First-principles data

CsLiTe [#129]
functional: MACE-MPA-0 (machine-learned potential)
bulk modulus B0: 16 GPa

ScGaN2 [R3m]
functional: DFT (PBEsol)
V/N: 13 A^3/atom

B4NAs3 [#38]
functional: r2SCAN meta-GGA
V/N: 12 A^3/atom

Zr6WPt [#139]
functional: PET-OMAD-S (machine-learned potential)
V/N: 20 A^3/atom